SrB2C2 [I4/mcm] was studied in PET-OMAD-S (machine-learned potential), where its isotropic shear modulus μ (Hill approximation) equals 94.00 GPa, its Young's modulus (Voigt–Reuss–Hill average) equals 228.3 GPa, its C11 equals 384.9 GPa, its C12 equals 178.8 GPa, its C13 equals 29.02 GPa and its C33 equals 151.8 GPa.
Within r²SCAN, a sheet of Hf4ZrS8Te2 [C2/m] (1 layer) is found to have a VBM depth below vacuum of 5.29 eV.
SnCu3Pt4 [No. 139] was studied in r²SCAN, where its density of states within about 0.4 eV of the Fermi energy equals 0.347 states/eV per atom.
Within PET-OMat-S (machine-learned potential), As substituting for P (next to 2 Pd and 2 Si) in PdSi2P3 [Imm2] (1 in 15) is found to have a ΔE_sub of 0.32 eV.